Computed values

In4N2PAs (I-4) by PET-OMAD-S (machine-learned potential) -> lowest optical-branch frequency at the BZ center (negative for an imaginary mode) 72.82 cm-1
Nb4W (I4/m), +1.5% biaxial strain in the (001) plane by HSE12 (remark: doubtful: the k-mesh, or the interpolation on it, may be too coarse) -> lowest optical-branch frequency at the BZ center (negative for an imaginary mode) 132.3 cm-1
TaNi (P4/nmm) by DFT-PBEsol -> lowest optical-branch frequency at the BZ center (negative for an imaginary mode) 141.0 cm-1, phonon resistivity ρ<sub>ph</sub> perpendicular to c at T = 300 K 13.10 μΩ·cm, 300 K lattice-scattering resistivity along c 19.46 μΩ·cm, EPC constant λ 0.323, conduction-electron mean free path at 300 K 8.212 nm
silicon(IV) oxide (#62) by hybrid DFT (HSE06) -> lowest optical-branch frequency at the BZ center (negative for an imaginary mode) 103.2 cm-1
Nb<sub>4</sub>B<sub>2</sub>SnTe (#187), +2.4% uniaxial strain along [11-20] by MACE-MPA-0 (machine-learned potential) -> lowest optical-branch frequency at the BZ center (negative for an imaginary mode) 75.71 cm-1
LuSc<sub>2</sub>Ga<sub>2</sub>N<sub>5</sub> (#166) by DFT-PBEsol -> lowest optical-branch frequency at the BZ center (negative for an imaginary mode) 66.39 cm-1, relative permittivity ε<sub>r</sub> (electronic contribution, averaged over directions) 9.478, lattice thermal conductivity κ<sub>⊥</sub> (normal to c) at 300 K 6.357 W/(m·K), long-wavelength index of refraction (isotropic average) 3.079
alpha-perfluoromethane (#15) by DFT (LDA) -> lowest optical-branch frequency at the BZ center (negative for an imaginary mode) 43.89 cm-1
Cu<sub>2</sub>ZnSiS<sub>3</sub>Te (#8) by DFT (r2SCAN) -> lowest optical-branch frequency at the BZ center (negative for an imaginary mode) 73.30 cm-1
Sc<sub>2</sub>InN<sub>3</sub> (#71) by DFT-PBEsol -> lowest optical-branch frequency at the BZ center (negative for an imaginary mode) 135.3 cm-1, direction-averaged lattice contribution to the thermal conductivity at 300 K 13.90 W/(m·K), average lattice thermal conductivity of the isotopically pure crystal at 300 K 13.91 W/(m·K)
w-boron nitride by non-SCC DFTB (tight binding) -> lowest optical-branch frequency at the BZ center (negative for an imaginary mode) 461.6 cm-1
CsRbLa<sub>2</sub>O<sub>4</sub> (#187) by PET-OMat-S+D3(BJ) (machine-learned potential) -> lowest optical-branch frequency at the BZ center (negative for an imaginary mode) 35.11 cm-1, direction-averaged lattice contribution to the thermal conductivity at 300 K 3.913 W/(m·K), lattice thermal conductivity κ<sub>⊥</sub> (normal to c) at 300 K 4.983 W/(m·K), lattice thermal conductivity in the c direction at 300 K 1.772 W/(m·K), average lattice thermal conductivity of the isotopically pure crystal at 300 K 3.922 W/(m·K)
BaIrRhO<sub>6</sub> (#149), +1% uniaxial strain along [0001], other dimensions held by SevenNet-0 (machine-learned potential) -> lowest optical-branch frequency at the BZ center (negative for an imaginary mode) 79.49 cm-1
Y<sub>6</sub>InBiO<sub>2</sub> (#225), +0.5% uniaxial strain along [110] by PET-OMAD-S (machine-learned potential) -> lowest optical-branch frequency at the BZ center (negative for an imaginary mode) 82.53 cm-1
α-oxygen (O), at 3 GPa by DFT (LDA) -> lowest optical-branch frequency at the BZ center (negative for an imaginary mode) 190.6 cm-1
NiAs-type RhBi (#194) by hybrid DFT (HSE06) -> lowest optical-branch frequency at the BZ center (negative for an imaginary mode) 104.9 cm-1
CdHg<sub>2</sub>Zn<sub>2</sub>S<sub>5</sub> (#44) by DFT (r2SCAN) -> lowest optical-branch frequency at the BZ center (negative for an imaginary mode) 12.09 cm-1, direction-averaged lattice contribution to the thermal conductivity at 300 K 1.143 W/(m·K), average lattice thermal conductivity of the isotopically pure crystal at 300 K 1.164 W/(m·K)
YMoN<sub>3</sub> (#63) by DFT (r2SCAN) -> lowest optical-branch frequency at the BZ center (negative for an imaginary mode) 94.31 cm-1
BaSbAs (#156) by optB88-vdW -> lowest optical-branch frequency at the BZ center (negative for an imaginary mode) 76.00 cm-1
B<sub>3</sub>N<sub>2</sub>P (#44), +3.6% biaxial strain in the (100) plane by MACE-MPA-0 (machine-learned potential) (remark: doubtful: it relaxed to a cell whose proportions differ from the given one's by over 8%) -> lowest optical-branch frequency at the BZ center (negative for an imaginary mode) 303.8 cm-1
Ba<sub>3</sub>OS<sub>2</sub> (#164) by SevenNet-0 (machine-learned potential) -> lowest optical-branch frequency at the BZ center (negative for an imaginary mode) 53.01 cm-1
Ti<sub>2</sub>Si<sub>3</sub>C<sub>5</sub> (#119) by MACE-MPA-0 (machine-learned potential) -> lowest optical-branch frequency at the BZ center (negative for an imaginary mode) 107.3 cm-1
Ti<sub>4</sub>Co<sub>7</sub>Ni (#10), at 10 GPa by DFT (r2SCAN) -> lowest optical-branch frequency at the BZ center (negative for an imaginary mode) -41.40 cm-1
rutile vanadium(IV) oxide, at 4.5 GPa by DFT (LDA) -> lowest optical-branch frequency at the BZ center (negative for an imaginary mode) -194.8 cm-1
cadmium(II) telluride, +1.6% uniaxial strain along [110] by MACE-MPA-0 (machine-learned potential) -> lowest optical-branch frequency at the BZ center (negative for an imaginary mode) 121.0 cm-1
SnSi7 (P3m1) by DFT (r2SCAN) -> lowest optical-branch frequency at the BZ center (negative for an imaginary mode) 62.55 cm-1, direction-averaged lattice contribution to the thermal conductivity at 300 K 50.15 W/(m·K), lattice thermal conductivity κ<sub>⊥</sub> (normal to c) at 300 K 65.03 W/(m·K), average lattice thermal conductivity of the isotopically pure crystal at 300 K 55.16 W/(m·K)
NbCoSi (P-62m) by DFT-PBEsol -> lowest optical-branch frequency at the BZ center (negative for an imaginary mode) 108.8 cm-1
chalcopyrite cadmium silicon diarsenide by hybrid DFT (HSE06) -> lowest optical-branch frequency at the BZ center (negative for an imaginary mode) 52.63 cm-1
stannite Cu<sub>2</sub>CdSnTe<sub>4</sub>, +2.25% uniaxial strain along [100] by DFT (LDA) -> lowest optical-branch frequency at the BZ center (negative for an imaginary mode) 44.40 cm-1
L12 PtNi3 (Pm-3m), +1.5% biaxial strain in the (001) plane by PET-OMat-S (machine-learned potential) -> lowest optical-branch frequency at the BZ center (negative for an imaginary mode) 142.8 cm-1
Ta<sub>4</sub>NbVN<sub>6</sub> (#174) by MACE-MPA-0 (machine-learned potential) -> lowest optical-branch frequency at the BZ center (negative for an imaginary mode) 79.72 cm-1
InGaSTe (P-3m1), -1.5% biaxial strain in the (0001) plane by PET-MAD-S 1.6+D3(BJ) (machine-learned potential) -> lowest optical-branch frequency at the BZ center (negative for an imaginary mode) 20.66 cm-1
Hg<sub>3</sub>SbI<sub>3</sub> (#6) by DFT (r2SCAN) -> lowest optical-branch frequency at the BZ center (negative for an imaginary mode) 12.41 cm-1